HSE06 on r2SCAN geometries gives the hexagonal stacking inclusion, four layers thick, on (111) in AlN (F-43m, No. 216) (for the two interfaces together) a step in an electron's potential energy across the fault (going towards the cation face) of 1.00 eV. LDA on r2SCAN geometries predicts that the (111) intrinsic stacking fault in GaN (F-43m, No. 216) has a step in an electron's potential energy across the fault (going towards the cation face) of 0.161 eV. LDA on r2SCAN geometries gives the coherent twin boundary on (111) in ZnS (F-43m) (a rotation twin) a step in an electron's potential energy across the fault (going towards the cation face) of 0.002 eV. LDA on r2SCAN geometries predicts that the inclusion of four cubically stacked layers on (0001) in SiC (P63mc) (both faces together) has a step in an electron's potential energy across the fault (going towards the cation face) of -0.501 eV. HSE06 on r2SCAN geometries predicts that the intrinsic I1 fault on the (0001) plane in BeO (P6_3mc, No. 186) (2% biaxial tensile strain in the plane) has a step in an electron's potential energy across the fault (going towards the cation face) of -0.166 eV. PBEsol on r2SCAN geometries predicts that the (111) intrinsic stacking fault in ZnTe (F-43m, No. 216) (compressed by 3% perpendicular to the plane, with the work term for that constant stress included) has a step in an electron's potential energy across the fault (going towards the cation face) of -0.028 eV. LDA on r2SCAN geometries gives the three-layer twin on (111) in InAs (F-43m, No. 216) (for the two interfaces together) a step in an electron's potential energy across the fault (going towards the cation face) of 0.015 eV. PBEsol on r2SCAN geometries gives the intrinsic I1 fault on the (0001) plane in CdS (P6_3mc, No. 186) (3% tensile strain normal to the plane, including the work done against the constant normal stress) a step in an electron's potential energy across the fault (going towards the cation face) of -0.026 eV. PBEsol on r2SCAN geometries predicts that the (111) intrinsic stacking fault in GaP (F-43m, No. 216) (3% tensile strain normal to the plane, including the work done against the constant normal stress) has a step in an electron's potential energy across the fault (going towards the cation face) of -0.007 eV. LDA on r2SCAN geometries gives the intrinsic stacking fault on (111) in InP (F-43m) (under 2% compressive biaxial strain in the plane) a step in an electron's potential energy across the fault (going towards the cation face) of 0.003 eV. LDA on r2SCAN geometries gives the (111) CTB in AlSb (F-43m, No. 216) (ortho-twin, ε⊥ = −3%, work term at constant σ⊥ included) a step in an electron's potential energy across the fault (going towards the cation face) of 0.008 eV. PBEsol on r2SCAN geometries gives the extrinsic stacking fault on (111) in CdTe (F-43m) a step in an electron's potential energy across the fault (going towards the cation face) of 0.009 eV. PBEsol on r2SCAN geometries gives the twin lamella three spacings thick on (111) in ZnSe (F-43m) (both faces together) a step in an electron's potential energy across the fault (going towards the cation face) of 0.009 eV. LDA on r2SCAN geometries gives the extrinsic stacking fault (ESF) on (111) in AlP (F-43m, No. 216) a step in an electron's potential energy across the fault (going towards the cation face) of 0.060 eV. HSE06 on r2SCAN geometries predicts that the (111) intrinsic stacking fault in GaSb (F-43m, No. 216) (2% biaxial tensile strain in the plane) (remark: the cell has little or no gap) has a step in an electron's potential energy across the fault (going towards the cation face) of -0.009 eV. PBEsol on r2SCAN geometries gives the (111) CTB in BN (F-43m, No. 216) (rotational twin, εzz = +3% (z normal to the twin plane), with the work term at that fixed stress included) a step in an electron's potential energy across the fault (going towards the cation face) of 0.035 eV.